First-principles data

Q: What does PET-OMat-S+D3(BJ) (machine-learned potential) give for ordered W0.75Mo0.25Se2 (space group Pmm2) (under uniaxial strain of +3.6% in the [010] direction)?
A: The volume is 20.6 Å³ per atom.

Q: What does PBEsol give for MgZn2O3 (space group P-3m1)?
A: The energy relative to the C2/m order with 50% unlike pairs is 3.332 meV/atom.

Q: What does MACE-MPA-0 (machine-learned potential) give for ordered Ga0.5Al0.5Sb (space group P3m1)?
A: The lowest optical phonon at the zone centre (negative if imaginary) is 50.75 cm⁻¹.

Task: estimate the revPBE result for beta-LiPb (under uniaxial strain of -3.6% in the [110] direction).
Answer: density of states within about 0.2 eV of the Fermi level 0.371 states/eV per atom, mean Fermi velocity 12.87 10⁵ m/s, energy relative to the unstrained cell 3.423 meV/atom and uniaxial stress, positive in tension -1.646 GPa

Task: estimate the PBEsol result for MnPdF4 (space group Cmmm) (in the MnNiF4 lattice).
Answer: mean distance to the nearest neighbour 1.960 Å and mean distance from the Pd site to its 6 nearest neighbours 2.132 Å

Task: estimate the PBEsol result for Ti2ZrNbGe2Si6 (space group C222) (biaxial ε_∥ = -1.6%, (010) plane).
Answer: lattice constant a 4.820 Å, lattice constant b 8.755 Å, lattice constant c 8.292 Å, density 5.635 g/cm³, mean distance to the nearest neighbour 2.581 Å and shortest distance from Nb to its first shell of neighbours 2.602 Å

Q: What does PBEsol give for ordered Zr0.25Hf0.75Si2 (space group Cm)?
A: The energy of formation is -0.69 eV per atom.

Q: What does SevenNet-0+D3(BJ) (machine-learned potential) give for HfSi6C7 (space group R3m)?
A: The elastic constant C44 is 44.09 GPa, the Poisson's ratio (Hill average) is 0.338, the longitudinal speed of sound in a polycrystal is 8.377 km/s, the transverse speed of sound in a polycrystal is 4.145 km/s and the elastic Debye temperature is 623.7 K.